compound; functional; remark; energy difference between substitutional C and the most stable state of C there [eV]; interstitial C energy relative to the most stable C site there [eV]
migration of C atoms through the bulk iridium lattice; RPBE+D4; the same calculation in r2SCAN missed its lab check; 1.45; 0.00